{"compound": "gaseous Mo(C2Me2)(CO)4⁻", "system": "doublet, anion of: (2-butyne)tetracarbonylmolybdenum", "method": "ωB97X-D3(BJ)", "Hirshfeld spin population per carbonyl ligand (minimum value)": -0.03, "max. Hirshfeld spin population per carbonyl ligand": 0.30}
{"compound": "gaseous RhMe(CO)4⁺", "system": "doublet, cation of: tetracarbonyl(methyl)rhodium", "method": "ωB97X-D3(BJ)", "Hirshfeld spin population per carbonyl ligand (minimum value)": 0.02, "max. Hirshfeld spin population per carbonyl ligand": 0.09}
{"compound": "gaseous Fe(C4H6)(CO)2", "system": "name: (butadiene)dicarbonyliron", "method": "ωB97X-D3(BJ)", "remark": "a ground state's spin is unsure", "Hirshfeld spin population per carbonyl ligand (minimum value)": 0.04, "max. Hirshfeld spin population per carbonyl ligand": 0.05}
{"compound": "gaseous FeI(CO)3", "system": "name: tricarbonyliodoiron", "method": "ωB97X-D3(BJ)", "remark": "a ground state's spin is unsure", "Hirshfeld spin population per carbonyl ligand (minimum value)": -0.06, "max. Hirshfeld spin population per carbonyl ligand": -0.02}